Calculated properties

V2O5 (C2/m) | r2SCAN | electronic part of the relative permittivity at the r²SCAN level 5.18 [experimental value: V2O5 (Pmmn): electronic permittivity 4]
BiGaB2O6 (C2, No. 5) | r2SCAN | electronic part of the relative permittivity at the r²SCAN level 3.45
GaKH3 (P21/c, No. 14) | r2SCAN | electronic part of the relative permittivity at the r²SCAN level 2.97
Hf4Zr16O37S (P1) | r2SCAN | electronic part of the relative permittivity at the r²SCAN level 5.45
Y2Ge3Te6 (C2/m, No. 12) | r2SCAN | electronic part of the relative permittivity at the r²SCAN level 14.11
MgHgZn2Se4 (I-42m) | r2SCAN | electronic part of the relative permittivity at the r²SCAN level 6.50
TlGeCl3 (Pna21, No. 33) | r2SCAN | electronic part of the relative permittivity at the r²SCAN level 4.03
Al3BaLiN4 (I41/a, No. 88) | r2SCAN | electronic part of the relative permittivity at the r²SCAN level 4.98
ScAgBaSeS2 (P21/m, No. 11) | r2SCAN | electronic part of the relative permittivity at the r²SCAN level 6.74
Al2GaInTe6 (P1, No. 1) | r2SCAN | electronic part of the relative permittivity at the r²SCAN level 7.82
SnGaInZnAs2P2 (P-421m, No. 113) | r2SCAN | electronic part of the relative permittivity at the r²SCAN level 11.21
CaBAsO5 (P21/c) | r2SCAN | electronic part of the relative permittivity at the r²SCAN level 3.03